Calculated properties

r2SCAN on PBEsol geometries run on cubic W (Im-3m, No. 229), Ti randomly substituted for W, defect-to-lattice-site ratio 3.0:100 finished: density of states at the Fermi level = 0.39 states/(eV atom)
transition-state theory on RPBE with PBEsol's prefactor run on one Zn adatom at the A step of Ru(0001), the step with a square microfacet (remark: the same calculation in r2SCAN+rVV10 missed its lab check on barriers; only a scale, as the barrier is under 3 kT) finished: on-terrace surface-diffusion hopping rate per path at 25 °C = 1.3e+11 s⁻¹, on-terrace surface-diffusion hopping rate per path at 100 °C = 2.2e+11 s⁻¹, on-terrace surface-diffusion hopping rate per path at 250 °C = 4e+11 s⁻¹, on-terrace surface-diffusion hopping rate per path at 400 °C = 5.7e+11 s⁻¹
ωB97M-V//r2SCAN+rVV10 run on GaN(0001) surface with 3/4 ML OH and 1/4 ML H2O atop the surface Ga atoms, etch step *Ga + *OH + HF(g) + NH3(g) → *Ga-F + H2O(g) + NH3(g) (HF turning OH into H2O, with NH3 as the proton's relay), periodic surface cell, 1.05 nm² in area (remark: not checked against measurements; the polar slab has an unscreened field; the surface is metastable, as it has a lower form) finished: co-adsorption energy of both molecules before reaction (negative if bound) = -1.06 eV, reaction energy from the separated reactants to the separated products = -0.24 eV, best-site net reaction energy including product desorption, relative to the separated reactants = -0.31 eV, ΔE_rxn (separated reactants → adsorbed products, before desorption) = -1.24 eV, desorption energy of the two gaseous products together = 0.99 eV
DFT (r2SCAN) run on amorphous In2O3, In atom (bonded to 5 O; 3.11 Å from the defect) at interstitial H (charge -1; as a hydroxyl; nearest metals In at 2.3 Å, In at 2.7 Å, In at 2.7 Å, In at 2.8 Å and In at 3.1 Å) (remark: such values missed their lab check, which had only other elements; a learned potential made the glass; it may ionize in a larger cell; metals trap two of the electrons, and in HSE06 such forms are almost never as stable as charge +1; includes a lasting rearrangement of the glass) finished: ¹¹⁵In NMR quadrupolar coupling parameter C_Q = 109 MHz, asymmetry parameter η of the electric field gradient tensor = 0.49
rev-vdW-DF2 run on amorphous SiO2 with 4.1 OH/nm², band of the antisymmetric C-H stretch of CH3 bonded to C (4 modes per cell) at the reacting site after the step O-H* + SiMe3(NEt2) → O-SiMe2(NEt2)* + CH4, computational cell 1.5 nm² in area (remark: not checked against measurements; one small patch, and a learned potential made the glass; the product may have lower forms) finished: per-cell infrared absorption intensity for light polarized normal to the surface = 9.8 km/mol
HSE06+rVV10 on r2SCAN+rVV10 geometries run on one Cd atom on free-standing monolayer 1T-PtS2 with one S vacancy in the upper face (remark: the same calculation in r2SCAN+rVV10 missed its lab check) finished: adsorption energy at the most stable site, relative to the isolated atom (positive = bound) = 1.35 eV, energy at the penetration transition state, referenced to the free atom = 1.11 eV, ΔE at the most stable site, relative to an adatom on the defect-free sheet = -1.13 eV, energy at the top of the pass-through path measured from the adatom state on the pristine monolayer = 1.34 eV
ωB97M-V/SMD//B3LYP-D4 run on the first transition state in the aqueous cleavage of the Si-N bond of Si(CH3)(OH)2-NHSiH3 (a cluster model of SiCN) by HF with HCl, 3 further explicit waters, etchant at 1 mol/L, its parts already together, associative path; at this point: Si-F forms and H transfer finished: Wiberg bond index (WBI) for the Si-N bond to the departing group = 0.47, intrinsic atomic orbital (IAO) charge on the Si center = 1.78 e, IAO partial charge of the leaving nitrogen atom = -0.94 e, Wiberg bond index of the forming Si–F bond = 0.18
binary-encounter-Bethe (BEB) theory on G0W0 levels//ωB97X-D3(BJ) run on gaseous SiH3(hmds), name: (bis(trimethylsilyl)amino)silane (remark: not checked against measurements) finished: total cross section for ionization by electron impact at 70 eV = 32.6 Å², total cross section for ionization by electron impact at 100 eV = 31.1 Å², total cross section for ionization by electron impact at 200 eV = 23.9 Å², total cross section for ionization by electron impact at 500 eV = 13.7 Å², total cross section for ionization by electron impact at 1000 eV = 8.21 Å²
PBEsol ΔSCF on HSE06 geometries run on SiO2/Si3N4 interface, Si atom (bonded to 4 O at 1.58 to 1.80 Å; 2.7 Å from the defect's centre; 3.3 Å into the amorphous SiO2 from the interface) at an O vacancy (charge +2; 5.2 Å into the amorphous SiO2 from the interface) in a stack (remark: atoms' shifts narrowly missed their lab check; one small model of the interface; the frozen core made Si's shifts 12% too large in test molecules; includes this model's interface dipole) finished: final-state relaxation component of the silicon 2p photoemission shift from the average line inside the amorphous Si3N4 before the defect is introduced = 0.74 eV
RPBE on r2SCAN geometries run on Li on Ta's site in amorphous Ta39Al14N47, mean over sites (remark: not checked against measurements; a learned potential made the glass) finished: E_sub (vs. bulk Li and bulk Ta) = 0.14 eV
PBEsol on r2SCAN geometries run on orthorhombic Si2Zr (Cmcm, No. 63), diffusion of interstitial nickel, c < a < b setting (remark: not checked against measurements) finished: activation energy for migration within the (010) plane = 3.07 eV, upper bound on the migration barrier for three-dimensional diffusion = 4.54 eV, highest saddle-point energy along the Ni diffusion path relative to bulk Ni = 2.00 eV
RPBE on r2SCAN geometries run on additional yttrium atom in the amorphous Ti47N33O20 matrix, inserted into the largest voids, then relaxed, average over sites (remark: the same calculation in r2SCAN missed its lab check; a learned potential made the glass; other atoms move most in some hops; single hops understate the barrier to diffusion) finished: activation energy of the lowest-barrier elementary jump = 1.65 eV, saddle-point solution energy of the lowest-barrier hop vs. bulk Y = 0.78 eV